Crystal & Symmetry & System & Functional & Remark & Result \\
\hline
Hf substituted at the Ta position in non-crystalline Ta$_{2}$N & - & averaged over sites & DFT-r2SCAN & not checked against measurements; a learned potential made the glass; some hops don't start from their lowest state; sites were chosen for an easy hop of the host's atom & binding energy to a neighboring Ta vacancy (positive = attractive) 0.53 eV; jump barrier into an adjacent tantalum vacancy 0.63 eV; vacancy-hop activation energy relative to Ta self-diffusion (migration barrier difference minus binding energy) -0.61 eV \\
supported Al_6 cluster on bare α-Al$_{2}$O$_{3}$(0001) & - & minimum-energy configuration found, non-reacted with the surface & rev-vdW-DF2 & the same calculation in r2SCAN+rVV10 missed its lab check; a cluster changed between flat and heaped in this method; the flat form isn't level & E$_{b}$ = [n E$_{adatom}$/slab − E$_{cluster}$/slab − (n − 1) E$_{slab}$]/n 0.39 eV; adatom detachment energy (one atom, final state an isolated adatom) 0.47 eV; energy per atom relative to the bulk metal 0.33 eV; E$_{b}$/n relative to isolated gas-phase atoms (positive = bound) 3.02 eV; dissociation energy into adsorbed 4-atom and 2-atom clusters 1.16 eV; dissociation energy into adsorbed 3-atom and 3-atom clusters 1.22 eV \\
c-Si & - & nearest-neighbor Te$_\text{Si}$–Vac$_\text{Si}$ pair, total spin moment of 1 μB in the +1 charge state and 2 μB in the 0 charge state & HISS & the spin is unsure; this method missed its lab check & trap level E$_{t}$ − E$_{v}$ (1+/0) 0.68 eV; trap depth E$_{c}$ − E$_{t}$ (1+/0) 0.74 eV \\
gaseous GaFCl2 & - & - & RPBE//r²SCAN+rVV10 & only r2SCAN+rVV10 has a lab check's verdict & dimerization energy per dimer, negative if bound -1.02 eV \\
amorphous SiO2 with 4.1 OH per nm² & - & surface Si atom (bonded to 3 O, and to C of the adsorbate; 0.9 Å below the adsorbate-free surface's top heavy atom) beside reacted AlMe3 (split into C2H6Al (on O) and CH3 (on Si)), coverage 0.69 per nm² & HSE06 ΔSCF on r²SCAN+rVV10 geometries & its lab check passed, but had no case like this; one small patch, and a learned potential made the glass; the surface is metastable, as it has a lower form; other products may be lower & Si 2p3/2 binding energy (referenced to the vacuum level of the adsorbate-free surface, calibrated to one measured line) 108.93 eV; Si 2p3/2 chemical shift referenced to the substrate's own Si 2p3/2 line 0.01 eV \\
gaseous HfBr2 & - & - & r²SCAN-D4//PBE0-D3(BJ) & - & energy of the triplet above the singlet 14.5 kJ/mol \\
clean (0001) surface of ruthenium in comparison with amorphous HfO$_{2}$ bearing 6.7 OH per square nanometer & - & initial uptake of tetrakis(dimethylamido)hafnium after the inhibitor (dimethylamino)trimethylsilane (100 Pa; a layer with a one-molecule gap in each cell wherever it stays), precursor partial pressure 10 Pa & transition-state theory on optB88-vdW//r²SCAN+rVV10 (no better than guessing on published processes) & r2SCAN+rVV10 missed its lab check on sticking probabilities; first steps on ideal surfaces, not a film's selectivity; one patch of a glass that a learned potential made; this approach missed its lab check on selectivity; uptake on HfO2 is rough; uptake on Ru(0001) may be too high & log10 of the relative uptake rate on Ru(0001) versus HfO$_{2}$ at 150 °C 0.0; log10 of the relative uptake rate on Ru(0001) versus HfO$_{2}$ at 250 °C 0.1 \\
Ru(0001) (clean surface) & - & reaction Hf(OiPr)4 → C12H27HfO4* + H* (by C-H scission; Hf(OiPr)4 = tetraisopropoxohafnium) at a full inhibitor layer of aniline (bound by aniline → C6H6N* + ½ H2; 1.9 per nm²), 1.57 nm² supercell, gas pressure 10 Pa & transition-state theory on r²SCAN+rVV10 & not checked against measurements; an unconfirmed saddle; assumes that the H is carried off; with estimated vibrations & log10(r$_{net}$ / s⁻¹) per site at 150 °C, competing reactions neglected 1.8; log10(r$_{net}$ / s⁻¹) per site at 250 °C, competing reactions neglected 3.7; log10(r$_{net}$ / s⁻¹) per site at 350 °C, competing reactions neglected 4.0 \\
S at the Ir/TiN coincidence phase boundary with (111) planes facing each other and N-terminated TiN & - & substitutional solute on the Ir sublattice at 0.9 Å from the interfacial plane, 1.02 nm² per solute, 16:13 supercell matching, rotation 13.9°, in-plane strain in TiN of 0.8% and 0.8% & DFT-r2SCAN & not checked against measurements; an idealized interface, with no sites tried inside the TiN & impurity segregation energy with respect to the substitutional position in bulk Ir (negative = attractive) -2.49 eV \\
the B20 CoSi(001) / 7 atomic planes of Ti-terminated rock-salt TiN(111) / B20 CoSi(001) junction & - & listed from the bottom up, matched at 5:12:5 surface cells, strained by up to 2.4%, each crystal's close-packed rows turned from the last one's by 7° then 7° & DFT-r2SCAN & this method missed its lab check; an idealized interface & work of adhesion between TiN and upper CoSi 3.91 J/m² \\
Si dangling bond (back-bonded to two Ge and one O) near the HfO$_{2}$/SiO$_{2}$/Si$_{0.75}$Ge$_{0.25}$(001) interface with Si$_{0.75}$Ge$_{0.25}$ strained to Si & - & 0.4 Å into the Si0.75Ge0.25 from interface 4, the lower (001) face of Si0.75Ge0.25 against SiO2, total charge 0, reaction: Si• + NH3 → Si-NH2 + H & RPBE & one path at one site in one model; the bonds that change differ from those named; the released atom ends up bonded, not free; a doubtful saddle; no saddle lies above both ends; not checked against measurements & E$_{TS}$ − E(DB⁰) − E(NH$_{3}$, gas) 0.65 eV \\
cristobalite-like GeSe$_{2}$ & No. 122 & C$_\text{i}$ center & DD-RSH-CAM & - & d$_{NN}$(C–Se) at q = +2 1.79 Å; d$_{NN}$(C–Se) at q = 0 1.74 Å; d$_{NN}$(C–Se) at q = -1 1.80 Å; d$_{NN}$(C–Se) at q = -2 1.81 Å \\
Ag_4 on bare wz-ZnO(10$\bar{1}$0) & - & minimum-energy configuration found, non-reacted with the surface & r²SCAN+rVV10 & this method missed its lab check & E$_{b}$ = [n E$_{adatom}$/slab − E$_{cluster}$/slab − (n − 1) E$_{slab}$]/n 0.87 eV; adatom detachment energy (one atom, final state an isolated adatom) 1.29 eV; energy per atom relative to the bulk metal 0.94 eV; E$_{b}$/n relative to isolated gas-phase atoms (positive = bound) 2.23 eV; dissociation energy into adsorbed 2-atom and 2-atom clusters 0.38 eV \\
gas-phase reaction Ti(NMe2) → Ti + NMe2 & - & - & PBE0-D3(BJ) & not checked against measurements; a ground state's spin is unsure & bond dissociation enthalpy, ΔH_298 303.5 kJ/mol; entropy of reaction, ΔS$_{rxn}$ (T = 298 K, P = 1 bar) 135 J/(mol K) \\
β-Ga$_{2}$O$_{3}$ & No. 12 & - & HSE06 (partly with r²SCAN force constants) + 3- and 4-phonon and isotope scattering & not checked against measurements & mode-averaged phonon scattering rate at room temperature for a frequency of 1.5 THz 49 ns⁻¹; mode-averaged phonon scattering rate at room temperature for a frequency of 2 THz 83 ns⁻¹; mode-averaged phonon scattering rate at room temperature for a frequency of 3 THz 170 ns⁻¹; mode-averaged phonon scattering rate at room temperature for a frequency of 4 THz 280 ns⁻¹; mode-averaged phonon scattering rate at room temperature for a frequency of 6 THz 380 ns⁻¹ \\
rocksalt-structured Ga$_{0.75}$Sc$_{0.25}$N with substitutional Lu at a cation fraction of 2.08% & - & no applied stress, one SQS realization with cell contents Ga$_{35}$Sc$_{12}$LuN$_{48}$ & r²SCAN+rVV10 & - & mean atomic charge of Ga from Bader analysis 1.71 e; mean atomic charge of Sc from Bader analysis 1.92 e; mean atomic charge of Lu from Bader analysis 1.97 e; mean atomic charge of N from Bader analysis -1.77 e \\
InGaZnO$_{4}$ (amorphous) & - & O atom (neighbours Ga at 1.89 Å (which has 4 O), Zn at 1.98 Å (4 O), Zn at 2.15 Å (5 O); H at 2.23 Å; 2.23 Å from the defect) with the most spin in its sphere at interstitial H (charge 0; as H on metal; nearest metals Zn at 1.7 Å, Ga at 2.2 Å, Zn at 2.8 Å, Ga at 2.8 Å and Ga at 3.0 Å) & LAK on r²SCAN geometries & a learned potential made the glass; this form is never the stable one in HSE06 & ¹⁷O isotropic hyperfine coupling constant -62.0 MHz; ¹⁷O hyperfine tensor eigenvalue closest to zero -19.0 MHz; principal ¹⁷O HFCC (middle in magnitude) -19.0 MHz; ¹⁷O HFC tensor principal value of greatest magnitude -149 MHz \\
O-deficient, N-doped tetragonal ZrO$_{2}$ (P42/nmc) with 3.12% N on anion sites and 1.56% compensating vacancies on O sites & - & Zr$_{32}$O$_{61}$N$_{2}$ cell, energetically most favorable orientation of this phase when held to the polar phase's (111) plane at +2% equibiaxial strain & r²SCAN+rVV10 & not checked against measurements; the tetragonal cell is distorted, and is tetragonal only on average & short lattice constant of the pseudocubic cell 5.122 Å; b$_{pc}$ (a$_{pc}$ ≤ b$_{pc}$ ≤ c$_{pc}$) 5.134 Å; longest pseudocubic axis 5.232 Å \\
gaseous Fe(CO)3(OH2) & - & name: aquatricarbonyliron & r²SCAN-D4//ωB97X-D3(BJ) & not checked against measurements; a ground state's spin is unsure & IE_ad 7.23 eV \\
3C-SiC & F-43m & Na on C's site, with the pure elements as reservoirs & rev-vdW-DF2 with HSE06 band edges & not converged with the cell's size; not checked against measurements & formation energy with the Fermi level at midgap 7.74 eV; favoured charge state with the Fermi energy at the middle of the band gap 2 e \\
product complex of the gas-phase reaction HfCp2Cl2 + SiH(NH2)3 → HfHCpCl2 + Si(NH2)3(cyclo[CHCHCHCHCH]) & - & singlet; second reactant: a molecular model of a hydride on nitride; surface modeled: silicon nitride & ωB97M-V//ωB97X-D3(BJ) & not checked against measurements & H − H(separated reactants) at 298 K 63.2 kJ/mol \\
amorphous multicomponent oxide with In, Ga and Zn cations in a mole ratio of 2:3:1 & - & O atom (bonded to 2 In and 2 Ga; 3.84 Å from the defect) at an O vacancy holding one H (charge -1; as H on metal; the missing O was bonded to 1 In and 2 Ga; nearest metals Ga at 1.8 Å, Ga at 1.8 Å, In at 2.1 Å, Ga at 3.6 Å and Ga at 3.6 Å) & HSE06 on r²SCAN geometries & such values missed their lab check; a learned potential made the glass; it may ionize in a larger cell; metals trap two of the electrons, and in HSE06 such forms are almost never as stable as charge +1 & ¹⁷O C_Q -2.29 MHz \\
WO$_{3}$(001) (monoclinic, clean surface) & - & ordered monolayer of the phosphonic acid C11H25O3P (R-PO(OH)2 → RPO3H* + H*, R = undecyl, H* on a surface anion), grafting density 1.84 molecules/nm², 1 per simulation cell & rev-vdW-DF2 & this kind of calculation missed its lab check; protons moved, so the layer isn't quite the equation's product & monolayer thickness (top atom of the uncoated surface to top atom of the molecules, excluding H) 6.4 Å \\
surface reaction HfNBr(ads) → HfN(ads) + Br(ads) on HfN(100) with mixed Hf/N termination & - & - & harmonic transition-state theory on RPBE//rev-vdW-DF2 & the program warned about an electronic state & log10(k$_{f}$/s⁻¹) at 200 °C 6.9; log10(k$_{f}$/s⁻¹) at 300 °C 7.8; log10(k$_{f}$/s⁻¹) at 400 °C 8.5; log10 of the reverse reaction rate per site in s⁻¹ at unit coverages and 300 °C 9.7 \\
AlN & P63mc & ordered alloy with Be on 1 of 8 Al sites, wurtzite structure, neutral Al7BeN8 cell of symmetry P3m1, in tension along [0001], other stresses relaxed & DFT-r2SCAN & - & dilatation at 11.2% applied strain in tension 7.1 % \\
N$_{2}$ on Si$_{0.5}$Ge$_{0.5}$(100) where every dimer has OH on its Si atom and H on its Ge atom, these alternating sides along the row & - & not dissociated, surface concentration 0.82E14 cm-2 & HSE06-D3//r²SCAN+rVV10 & not checked against measurements; one random arrangement of the alloy & E$_{ads}$ (negative for stable adsorption) -0.17 eV \\
amorphous In-Zn-O with In:Zn = 2:1 & - & In atom (neighbours O at 2.10, 2.14, 2.20, 2.23 and 2.25 Å; nearest metal In at 3.07 Å; 3.64 Å from the defect) at interstitial H (charge 0; as H on metal; nearest metals Zn at 1.7 Å, Zn at 2.4 Å, In at 2.8 Å, In at 3.1 Å and Zn at 3.2 Å) & LAK on r²SCAN geometries & a learned potential made the glass; the structure isn't a minimum in HSE06; the isotropic part lacks core polarization; this form is never the stable one in HSE06 & a$_{iso}$(¹¹⁵In) -38.8 MHz; weakest principal hyperfine coupling to the indium-115 nucleus -36.4 MHz; ¹¹⁵In hyperfine coupling tensor principal component (intermediate in magnitude) -39.4 MHz; principal value of A(¹¹⁵In) with the largest magnitude -40.5 MHz \\
a-HfO$_{2}$ (6.7 OH/nm²) & - & reaction O-H* + HfCp2Cl2 → O-Hf(C5H5)2Cl* + HCl (HfCp2Cl2 = dichlorobis(cyclopentadienyl)hafnium) at a full inhibitor layer of acetic acid (bound by AcOH + OH* → C2H3O2* + H2O; 6.7 per nm²), less one molecule per cell,, 1.19 nm² supercell & r²SCAN+rVV10 & not checked against measurements; a lower path may exist; a surface atom is drawn up, over an unknown barrier; an unconfirmed saddle; one patch of a glass that a learned potential made & transition-state energy relative to the separated reactants 1.24 eV; activation energy from the adsorbed state 2.01 eV; TS energy on the inhibited surface relative to that on the uninhibited surface, each at its best site 1.80 eV \\
aqueous half-reaction [RuF2(OH)2(H2O)2] + H⁺ + e⁻ ⇌ [RuF2(OH)(H2O)3] & - & - & PBE0-D3(BJ)/SMD//B3LYP-D4 with no outer waters & the same calculation in ωB97M-V/SMD missed its lab check; the method's mean absolute error on like measurements is 0.38 V & standard-state reduction potential referenced to SHE 0.51 V \\
process e⁻ + HfCl$_{3}$(O$_{2}$CH) → HfCl$_{3}$ + O$_{2}$CH⁻ (dissociative attachment, gas phase) & - & - & r²SCAN-D4//ωB97X-D3(BJ) & not checked against measurements & thermochemical threshold E$_{th}$(0 K) 2.12 eV \\
O-site F in amorphous In-Ga mixed oxide ([In]:[Ga] = 1:1) & - & average over sites, Fermi energy at the conduction band bottom, with respect to ½F$_{2}$ and ½O$_{2}$ & DFT-HSE06 & a learned potential made the glass; not checked against measurements; some sites trap no further electrons & formation energy of the defect in the +1 charge state -0.68 eV \\
reaction Ti(CH3CH(CH3)O)2* + H* → Ti(CH3CH(CH3)O)* + CH3CH(CH3)OH* on Al-terminated γ-TiAl(110) & - & - & optB88-vdW//rev-vdW-DF2 & the same calculation in rev-vdW-DF2 missed its lab check; the saddle is only one stage's, and another may be higher; DFT didn't follow the whole path & activation barrier with respect to the separately adsorbed reactants 2.42 eV \\